DFT results

Calculations on cubic Mg₄HfN₄ (P4̄3m) with r²SCAN, averaged at 300 K, over all directions yield an avg. mh* of 1.83 m_e.

With r²SCAN+rVV10, we obtain for monoclinic BiSbSe₄ (C2/m) a formation energy from the elements of -0.29 eV/atom.

Calculations on orthorhombic CuAsS₂ (Pnma) with DFT-r2SCAN yield a formation energy from the elements of -0.22 eV/atom.

Calculations on monoclinic Ca₂YC₆ (C2/m) with DFT-r2SCAN yield an energy relative to competing phases of 78 meV per atom and an electronic DOS g(EF) of 0.15 per eV per atom.

With DFT-r2SCAN, we obtain for orthorhombic TiMoSi₄ (Cmmm) a formation energy from the elements of -0.40 eV/atom.

Calculations on cubic Li₄Be₃B₃ (Im3̄m) with DFT-r2SCAN yield a magnetic moment of 0.00 Bohr magnetons per atom.

In experiments on AlN (P63mc), the thermal conductivity is 250 W/(m K) (ceramic). In experiments on AlN (wurtzite, P63mc), the thermal conductivity is 260 W/(m K). With Boltzmann equation in PET-MAD, on a structure that the potential relaxed and DFT didn't, we obtain for cubic aluminum nitride (F4̄3m) (temperature: 300, grain: 20) a fractional contribution of the wave-like channel to κph at T = 300 K from the BTE using a machine-learning potential (MLP) of 0.64 %, a Γ_4ph/Γ_total of heat-carrying modes (300 K, BTE, ML potential) of 2.4 %, a MLIP-BTE mean free path Λ50 at 50% thermal conductivity accumulation at 300 K of 151.5 nm, an a-axis lattice thermal conductivity at 300 K (BTE, machine-learned potential) of 289.11 W/m-K, a κ_lat along the b axis at 300 K from the phonon Boltzmann equation with a machine-learned potential of 289.11 W/m-K and a κL,c(300 K) from MLIP + phonon BTE of 289.11 W/m-K.

With DFT-HSE06, we obtain for orthorhombic BeB₂CN₄ (Pmn2₁) (temperature: 900) a maximum directional lattice thermal conductivity κ_lat at T = 900 K (BTE with HSE06 force constants) of 115.49 W/m-K, a directionally averaged lattice thermal conductivity κL of the isotopically pure crystal at 900 K from the HSE06 phonon BTE of 111.82 W/m-K, a relative weight of the four-phonon channel in the scattering of phonons that carry heat, from HSE06-based Boltzmann transport at 900 K of 8.5 %, a thermal-conductivity-weighted median phonon mean free path at 900 K from HSE06 BTE calculations of 31.5 nm, an a-axis lattice thermal conductivity at 900 K (BTE, HSE06) of 92.53 W/m-K and a phononic thermal conductivity κph parallel to the crystallographic b axis at 900 K from the BTE at the HSE06 level of 107.02 W/m-K.

With DFT-HSE06, we obtain for tetragonal YTaRu₄SnGe (P4/mmm) a calculated bandgap of 0.42 eV.

Calculations on monoclinic MnVO₃ (Cc) with derived from displacements and Berry phases for the dielectric response (r²SCAN+U) yield a mean polar phonon frequency of 253 cm^-1.

Calculations on Cs8SnSb4 (Fd-3m) (temperature: 300) with DFT-r2SCAN yield a c-axis phonon thermal conductivity κph at T = 300 K (Boltzmann transport equation, r²SCAN meta-GGA) of 0.36 W/m-K.

Calculations on the trigonal Co₂Al₂Si(112̄0) surface (P3̄m1) (ISPIN = 1) with DFT-r2SCAN yield an E_surf of 2.06 J m⁻².

Calculations on hexagonal InNb₆S₈ (P6̄) with DFT-r2SCAN yield a formation energy from the elements of -1.23 eV/atom.

Calculations on orthorhombic FeNiAl₂ (Pmmm) with DFT-r2SCAN yield a bulk modulus of 143 GPa.

Calculations on trigonal Li₂TiO₂ (P3m1) with DFT-r2SCAN (remark: the magnetic order is undecided) yield a magnetic moment of 0.00 Bohr magnetons per atom.

Calculations on BeGa4S7 (Imm2) with DFT-r2SCAN yield a calculated smallest direct gap of 1.93 eV and a calculated band gap with SOC of 1.93 eV.

Calculations on orthorhombic InGa₂Se₄ (Imm2) with r²SCAN+rVV10 yield a V/N of 26.6 A^3/atom.

Calculations on hexagonal YMg₉ (P6̄m2) with DFT-r2SCAN yield a V/N of 23.8 A^3/atom.

Calculations on trigonal CaZn₂N₂ (P3̄m1) with DFT-r2SCAN yield a ρ_calc of 5.39 g/cm^3, an energy relative to competing phases of -95 meV per atom and a cohesive energy of 3.47 eV/atom.

Calculations on tetragonal ordered Mg₀.₅Zn₀.₅S (P4̄m2) (temperature: 300) with Boltzmann equation in PET-MAD, on a structure that the potential relaxed and DFT didn't yield a fractional contribution of the wave-like channel to κph at T = 300 K from the BTE using a machine-learning potential (MLP) of 0.33 %, a Γ_4ph/Γ_total of heat-carrying modes (300 K, BTE, ML potential) of 8.6 %, a MLIP-BTE mean free path Λ50 at 50% thermal conductivity accumulation at 300 K of 108.7 nm, an a-axis lattice thermal conductivity at 300 K (BTE, machine-learned potential) of 22.50 W/m-K, a κ_lat along the b axis at 300 K from the phonon Boltzmann equation with a machine-learned potential of 22.50 W/m-K and a κL,c(300 K) from MLIP + phonon BTE of 17.09 W/m-K.

Calculations on orthorhombic KAgZn₂As₂Se₆ (I222) with DFT-r2SCAN yield a ρ_calc of 4.76 g/cm^3, an energy relative to competing phases of 23 meV per atom and a cohesive energy of 2.86 eV/atom.

Calculations on trigonal SrCaScN₂ (P3m1) (spin-orbit: if heavy) with phonons alone in r²SCAN, at 300 K yield a phonon contribution to the electrical resistivity at 300 K at the r2SCAN level, with any spin-orbit coupling (SOC) correction included of 6.73 μΩ·cm and an electron λ_mfp (300 K, r2SCAN, any SOC correction applied) of 68.6 nm.

With rev-vdW-DF2, we obtain for monoclinic BiSbAsTe₃SI (Pm) a formation energy from the elements of -0.19 eV/atom.

With r²SCAN+D4, for the best-conducting or the mean polarisation, we obtain for 1T-GeTe2 (P-3m1) (remark: above a zero of ε1 at 1.95 eV that is too damped to count) a first plasmon energy Ep (best-conducting or mean polarisation) of 17.64 eV.

Calculations on the orthorhombic Cd₂GaSbS₂(310) surface (Cmc2₁) with r²SCAN+rVV10 yield an E_surf of 0.51 J m⁻².

With a fit to the RPA's screening (on r²SCAN's bands), we obtain for orthorhombic CaAlSiO₃N (Pnma) a range-separation parameter μ of 1.50 Å⁻¹.

With DFT-HSE06, we obtain for rhombohedral Al₂BiSb (R3m) a calculated smallest direct gap of 1.09 eV.

Calculations on tetragonal Zn₂BeSe₂Br₂ (P4̄m2) with DFT-HSE06 yield a V/N of 24.1 A^3/atom.

With DFT-r2SCAN, we obtain for tetragonal Zr₅BC₄ (I4/m) a room-temperature resistivity of 11.5 μΩ·cm.

Calculations on SrAcGaTiO6 (P4/nmm) with PBE0 yield an ε_inf of 4.44, a wavenumber of the lowest optical phonon at the Γ point of -67 cm^-1 and a max. Gamma-point phonon frequency (incl. LO/TO splitting) of 814 cm^-1.

Calculations on La2SnSe (P4/mmm) with isotropic Eliashberg theory in r²SCAN yield an isotropic Eliashberg Tc (r2SCAN) of 0.0 K.

With DFT-HSE06, we obtain for tetragonal CuAuGaAlTe₄ (I4̄) a calculated smallest direct gap of 1.30 eV, a ρ_calc of 6.25 g/cm^3 and an energy relative to competing phases of 14 meV per atom.